DD-RSH-CAM gives a Ce-for-In substitution in ZnInGaO4 (IGZO) (space group R3m, #160) a nearest-neighbour distance d_NN of Ce (neighbour: O), charge +1 of 2.23 Å, a magnitude of the Ce displacement from its lattice site for defect charge +1 of 0.11 Å, a nearest-neighbour distance d_NN of Ce (neighbour: O), charge 0 of 2.35 Å and a magnitude of the Ce displacement from its lattice site for defect charge 0 of 0.05 Å.

HSE06 gives a Ce-for-La substitution in A-type lanthanum sesquioxide (remark: this charge state isn't settled) a nearest-neighbour distance d_NN of Ce (neighbour: O), charge -2 of 2.34 Å and a magnitude of the Ce displacement from its lattice site for defect charge -2 of 0.13 Å.

HSE06 gives a Ce-for-Hf substitution in o-hafnium(IV) oxide (space group Pca21, #29) (remark: this charge state isn't settled) a nearest-neighbour distance d_NN of Ce (neighbour: O), charge -2 of 2.23 Å and a magnitude of the Ce displacement from its lattice site for defect charge -2 of 0.11 Å.

HSE06 predicts that a Ce-for-Zn substitution in wurtzite zinc monoxide has a nearest-neighbour distance d_NN of Ce (neighbour: O), charge +2 of 2.09 Å, a magnitude of the Ce displacement from its lattice site for defect charge +2 of 0.14 Å, a nearest-neighbour distance d_NN of Ce (neighbour: O), charge +1 of 2.20 Å and a magnitude of the Ce displacement from its lattice site for defect charge +1 of 0.06 Å.

HSE06 predicts that Ce on Ga's site in beta-Ga2O3 (space group C2/m) (on the 4i site with 6 O neighbours at a mean 2.00 Å) has a nearest-neighbour distance d_NN of Ce (neighbour: O), charge +1 of 2.13 Å, a magnitude of the Ce displacement from its lattice site for defect charge +1 of 0.20 Å, a nearest-neighbour distance d_NN of Ce (neighbour: O), charge 0 of 2.22 Å and a magnitude of the Ce displacement from its lattice site for defect charge 0 of 0.25 Å.